DFT results

When interstitial As in γ-InSe (R3m) is calculated with r2SCAN+rVV10 with HSE06 band edges (remark: a lower state may be missing), the (+/0) charge transition level above the VBM is 0.31 eV, the (+/0) charge transition level below the CBM is 0.84 eV, the (0/−) charge transition level above the VBM is 0.81 eV and the (0/−) charge transition level below the CBM is 0.34 eV.
When Fe on W's site in free-standing monolayer 2H-WS2 is calculated with dielectric-dependent range-separated hybrid r2SCAN (remark: such values missed their lab check), the (−/2−) charge transition level above the VBM is 2.81 eV, the (−/2−) charge transition level below the CBM is 0.12 eV and the vacuum-referenced (-1/-2) charge transition level is -3.62 eV.
We ran DD-r2SCAN on Sn on Hf's site next to a vacancy of O in monoclinic HfO2 (P21/c) (on the O site with 3 Hf neighbours at a mean 2.08 Å, net spin 0 μB at charge +2 and 1 μB at charge +1, in a metastable form at charge +1) (remark: one charge is never the lowest (negative U)) and found that its (2+/+) charge transition level above the VBM is 3.85 eV and its (2+/+) charge transition level below the CBM is 2.73 eV.
When a vacancy of O next to a vacancy of O in beta-Ga2O3 (C2/m) (on the O site with 3 Ga neighbours at a mean 1.91 Å and the O site with 3 Ga neighbours at a mean 1.87 Å, net spin 1 μB at charge +1 and 0 μB at charge 0, in a metastable form at charge 0) is calculated with HISS (remark: one charge is never the lowest (negative U); this method missed its lab check), the (+/0) charge transition level above the VBM is 3.99 eV and the (+/0) charge transition level below the CBM is 1.40 eV.